Simulation summary

1. amorphous indium gallium zinc oxide with an atomic ratio of In:Ga:Zn = 4:2:3, H atom (neighbours In at 1.91 Å (which has 5 O), In at 2.23 Å (5 O), In at 2.27 Å (5 O); nearest O at 2.57 and 2.59 Å) at an O vacancy holding one H (charge -1; as H on metal; the missing O was bonded to 3 In and 1 Zn; nearest metals In at 2.2 Å, In at 2.2 Å, Zn at 2.3 Å, In at 2.3 Å and Ga at 3.2 Å): r²SCAN (remark: such values missed their lab check, which had only other elements; a learned potential made the glass; it may ionize in a larger cell; metals trap two of the electrons, and in HSE06 such forms are almost never as stable as charge +1) quadrupole coupling C_Q of ²H 0.026 MHz, field-gradient asymmetry η 0.28
2. amorphous In-Ga oxide (In:Ga = 3:1), H atom (of a hydroxyl; nearest O at 0.968 and 2.55 Å; its O has In at 2.14 Å (which has 6 O), In at 2.31 Å (6 O)) at interstitial H (charge -1; as a hydroxyl; nearest metals In at 2.6 Å, Ga at 2.8 Å, Ga at 2.8 Å, In at 2.9 Å and Ga at 3.0 Å): LAK on r2SCAN geometries (remark: such values missed their lab check, which had only other elements; a learned potential made the glass; it may ionize in a larger cell; metals trap two of the electrons, and in HSE06 such forms are almost never as stable as charge +1) quadrupole coupling C_Q of ²H 0.299 MHz, field-gradient asymmetry η 0.01
3. melt-quenched amorphous InGaZnO4 (quench rate 3 K/ps), H atom (of a hydroxyl; nearest O at 1.017 and 1.54 Å; its O has Ga at 1.84 Å (which has 4 O), Ga at 1.99 Å (3 O)) at interstitial H (charge -1; as a hydroxyl; nearest metals Ga at 2.4 Å, Ga at 2.4 Å, Zn at 2.5 Å, In at 3.1 Å and In at 3.2 Å): LAK on r2SCAN geometries (remark: such values missed their lab check, which had only other elements; a learned potential made the glass; metals trap two of the electrons, and in HSE06 such forms are almost never as stable as charge +1; includes a lasting rearrangement of the glass) quadrupole coupling C_Q of ²H 0.155 MHz, field-gradient asymmetry η 0.10
4. amorphous indium gallium oxide with an atomic In:Ga ratio of 1:5, H atom (of a hydroxyl; nearest O at 0.978 and 1.90 Å; its O has Ga at 1.87 Å (which has 5 O), In at 2.19 Å (5 O)) at interstitial H (charge +1; as a hydroxyl; nearest metals Ga at 2.4 Å, Ga at 2.5 Å, In at 2.7 Å, Ga at 2.8 Å and Ga at 3.0 Å): LAK on r2SCAN geometries (remark: such values missed their lab check, which had only other elements; a learned potential made the glass) quadrupole coupling C_Q of ²H 0.255 MHz, field-gradient asymmetry η 0.06
5. amorphous In-Ga-Zn oxide (In:Ga:Zn = 1:1:2), H atom (neighbours Zn at 1.81 Å (which has 3 O), In at 1.82 Å (4 O); nearest O at 2.46 and 2.70 Å) at an O vacancy holding one H (charge +1; as H on metal; the missing O was bonded to 3 In and 1 Zn; nearest metals Zn at 1.9 Å, In at 2.2 Å, In at 2.3 Å, In at 2.7 Å and Zn at 3.6 Å): r²SCAN (remark: such values missed their lab check, which had only other elements; a learned potential made the glass; includes a lasting rearrangement of the glass; the sign means little, as η is near 1) quadrupole coupling C_Q of ²H 0.037 MHz, field-gradient asymmetry η 0.92
6. amorphous indium gallium zinc oxide with an atomic ratio of In:Ga:Zn = 1:3:2, H atom (of a hydroxyl; nearest O at 0.969 and 2.18 Å; its O has Zn at 1.99 Å (which has 5 O), Zn at 2.01 Å (4 O)) at interstitial H (charge -1; as a hydroxyl; nearest metals Zn at 2.4 Å, Zn at 2.5 Å, Zn at 2.8 Å, In at 2.9 Å and Ga at 2.9 Å): r²SCAN (remark: such values missed their lab check, which had only other elements; a learned potential made the glass; metals trap two of the electrons, and in HSE06 such forms are almost never as stable as charge +1) quadrupole coupling C_Q of ²H 0.294 MHz, field-gradient asymmetry η 0.01
7. amorphous indium gallium zinc oxide with an atomic ratio of In:Ga:Zn = 2:2:1, H atom (neighbours Zn at 1.59 Å (which has 2 O), In at 2.30 Å (5 O); nearest O at 2.52 and 2.73 Å) at interstitial H (charge -1; as H on metal; nearest metals Zn at 1.6 Å, In at 2.3 Å, In at 2.6 Å, Ga at 3.4 Å and In at 3.6 Å): LAK on r2SCAN geometries (remark: such values missed their lab check, which had only other elements; a learned potential made the glass; usually not the lowest form at this charge) quadrupole coupling C_Q of ²H 0.066 MHz, field-gradient asymmetry η 0.13
8. amorphous In-Zn oxide (In:Zn = 1:3), H atom (neighbours Zn at 1.61 Å (which has 3 O), Zn at 1.92 Å (4 O); nearest O at 2.67 and 2.70 Å) at interstitial H (charge -1; as H on metal; nearest metals Zn at 1.6 Å, Zn at 1.9 Å, In at 2.7 Å, Zn at 2.9 Å and Zn at 2.9 Å): r²SCAN (remark: such values missed their lab check, which had only other elements; a learned potential made the glass; usually not the lowest form at this charge; includes a lasting rearrangement of the glass) quadrupole coupling C_Q of ²H 0.050 MHz, field-gradient asymmetry η 0.45
9. amorphous Ga-Zn oxide (Ga:Zn = 5:1), H atom (of a hydroxyl; nearest O at 0.970 and 2.34 Å; its O has Ga at 1.89 Å (which has 5 O), Ga at 1.94 Å (3 O)) at interstitial H (charge -1; as a hydroxyl; nearest metals Ga at 2.4 Å, Ga at 2.4 Å, Zn at 2.9 Å, Ga at 2.9 Å and Ga at 3.3 Å): r²SCAN (remark: such values missed their lab check, which had only other elements; a learned potential made the glass; metals trap two of the electrons, and in HSE06 such forms are almost never as stable as charge +1) quadrupole coupling C_Q of ²H 0.287 MHz, field-gradient asymmetry η 0.07
10. amorphous indium gallium zinc oxide with an atomic ratio of In:Ga:Zn = 1:1:4, H atom (of a hydroxyl; nearest O at 0.972 and 1.99 Å; its O has Zn at 2.02 Å (which has 4 O), Zn at 2.27 Å (5 O), In at 2.30 Å (6 O)) at interstitial H (charge -1; as a hydroxyl; nearest metals Zn at 2.5 Å, In at 2.5 Å, Zn at 2.6 Å, Zn at 2.6 Å and In at 2.7 Å): LAK on r2SCAN geometries (remark: such values missed their lab check, which had only other elements; a learned potential made the glass; it may ionize in a larger cell; metals trap two of the electrons, and in HSE06 such forms are almost never as stable as charge +1; includes a lasting rearrangement of the glass) quadrupole coupling C_Q of ²H 0.272 MHz, field-gradient asymmetry η 0.02
11. Ga2O3 with an amorphous structure, H atom (of a hydroxyl; nearest O at 0.985 and 1.97 Å; its O has Ga at 1.89 Å (which has 4 O), Ga at 1.99 Å (5 O)) at interstitial H (charge +1; as a hydroxyl; nearest metals Ga at 2.4 Å, Ga at 2.5 Å, Ga at 2.8 Å, Ga at 3.3 Å and Ga at 3.3 Å): r²SCAN (remark: such values missed their lab check, which had only other elements; a learned potential made the glass; includes a lasting rearrangement of the glass) quadrupole coupling C_Q of ²H 0.235 MHz, field-gradient asymmetry η 0.09
12. amorphous indium gallium zinc oxide with an atomic ratio of In:Ga:Zn = 3:1:2, H atom (neighbours Ga at 1.77 Å (which has 4 O), In at 1.83 Å (4 O); nearest O at 2.29 and 2.48 Å) at interstitial H (charge -1; as H on metal; nearest metals Ga at 1.8 Å, In at 1.8 Å, Zn at 2.9 Å, In at 3.0 Å and In at 3.3 Å): r²SCAN (remark: such values missed their lab check, which had only other elements; a learned potential made the glass; usually not the lowest form at this charge) quadrupole coupling C_Q of ²H 0.054 MHz, field-gradient asymmetry η 0.49
13. amorphous indium gallium zinc oxide with an atomic ratio of In:Ga:Zn = 2:1:2, H atom (neighbours Zn at 1.71 Å (which has 3 O), Zn at 1.74 Å (4 O); nearest O at 2.50 and 2.61 Å) at interstitial H (charge -1; as H on metal; nearest metals Zn at 1.7 Å, Zn at 1.7 Å, In at 2.7 Å, In at 3.2 Å and Zn at 3.4 Å): HSE06 on r2SCAN geometries (remark: such values missed their lab check, which had only other elements; a learned potential made the glass; usually not the lowest form at this charge) quadrupole coupling C_Q of ²H 0.038 MHz, field-gradient asymmetry η 0.89
14. In2O3 with an amorphous structure, H atom (neighbours In at 1.83 Å (which has 4 O), In at 2.20 Å (5 O); nearest O at 2.83 and 2.92 Å) at an O vacancy holding one H (charge +1; as H on metal; the missing O was bonded to 3 In; nearest metals In at 2.1 Å, In at 2.3 Å, In at 3.1 Å, In at 3.7 Å and In at 3.9 Å): r²SCAN (remark: such values missed their lab check, which had only other elements; a learned potential made the glass; includes a lasting rearrangement of the glass) quadrupole coupling C_Q of ²H 0.040 MHz, field-gradient asymmetry η 0.51
15. amorphous indium gallium zinc oxide with an atomic ratio of In:Ga:Zn = 1:2:1, H atom (neighbours Ga at 1.60 Å (which has 4 O), Zn at 1.92 Å (4 O), In at 2.43 Å (3 O); nearest O at 2.37 and 2.40 Å) at an O vacancy holding one H (charge -1; as H on metal; the missing O was bonded to 1 In and 2 Ga; nearest metals In at 1.6 Å, Ga at 1.7 Å, Ga at 2.0 Å, Zn at 3.4 Å and In at 3.8 Å): r²SCAN (remark: such values missed their lab check, which had only other elements; a learned potential made the glass; metals trap two of the electrons, and in HSE06 such forms are almost never as stable as charge +1) quadrupole coupling C_Q of ²H 0.076 MHz, field-gradient asymmetry η 0.19
16. amorphous In-Ga oxide (In:Ga = 1:2), H atom (neighbours In at 1.87 Å (which has 5 O), In at 1.88 Å (5 O); nearest O at 2.47 and 2.47 Å) at interstitial H (charge -1; as H on metal; nearest metals In at 1.9 Å, In at 1.9 Å, Ga at 2.7 Å, Ga at 2.8 Å and Ga at 3.3 Å): LAK on r2SCAN geometries (remark: such values missed their lab check, which had only other elements; a learned potential made the glass; usually not the lowest form at this charge) quadrupole coupling C_Q of ²H 0.070 MHz, field-gradient asymmetry η 0.17